AgCl3 in R-3m | LAK | atomic volume 27 Å^3/atom